{"compound": "tetragonal Sc4TiNbIn6", "space_group": "I4/mmm, tetragonal", "method": "r2SCAN", "density [g/cm³]": 6.634, "mean distance to the nearest neighbour [Å]": 3.062, "lattice constant a [Å]": 4.377, "lattice constant c [Å]": 26.38, "mean distance from the Nb site to its 12 nearest neighbours [Å]": 3.051}
{"compound": "BaPbSe2", "space_group": "R-3m", "method": "r2SCAN", "density [g/cm³]": 6.316, "mean distance to the nearest neighbour [Å]": 3.181, "lattice constant a [Å]": 4.545, "lattice constant c [Å]": 22.16, "mean distance from the Ba site to its 6 nearest neighbours [Å]": 3.267}
{"compound": "monoclinic Tl3TeBr", "space_group": "C2/m, monoclinic", "method": "r2SCAN+rVV10", "density [g/cm³]": 7.695, "mean distance to the nearest neighbour [Å]": 3.235, "lattice constant a [Å]": 12.14, "lattice constant b [Å]": 4.499, "lattice constant c [Å]": 13.41, "β of the conventional cell [°]": 104.7}
{"compound": "monoclinic InAl3P2Sb2", "space_group": "C2, monoclinic", "method": "r2SCAN", "density [g/cm³]": 4.035, "mean distance to the nearest neighbour [Å]": 2.479, "lattice constant a [Å]": 13.10, "lattice constant b [Å]": 5.920, "lattice constant c [Å]": 5.933, "β of the conventional cell [°]": 116.3}
{"compound": "orthorhombic CsRbKNaS2", "space_group": "Pmm2, orthorhombic", "method": "r2SCAN", "density [g/cm³]": 2.950, "mean distance to the nearest neighbour [Å]": 3.134, "mean distance from Na to its 4 nearest neighbours [Å]": 3.008, "mean distance from K to its 4 nearest neighbours [Å]": 3.007}
{"compound": "monoclinic ZnCd2Se3", "space_group": "Cc, monoclinic", "method": "r2SCAN", "density [g/cm³]": 5.479, "mean distance to the nearest neighbour [Å]": 2.522, "lattice constant a [Å]": 7.306, "lattice constant b [Å]": 12.71, "lattice constant c [Å]": 7.283, "β of the conventional cell [°]": 109.1}
{"compound": "tetragonal KAg2PSe4", "space_group": "I-42m, tetragonal", "method": "HSE06", "density [g/cm³]": 4.683, "mean distance to the nearest neighbour [Å]": 2.479, "lattice constant a [Å]": 6.957, "lattice constant c [Å]": 8.818, "mean distance from the Se site to its first shell of neighbours [Å]": 2.213}
{"compound": "MoMn2O6", "space_group": "P-31m", "method": "r2SCAN", "density [g/cm³]": 5.652, "mean distance to the nearest neighbour [Å]": 1.924, "lattice constant a [Å]": 4.841, "lattice constant c [Å]": 4.369, "mean distance from the Mo site to its 6 nearest neighbours [Å]": 1.988}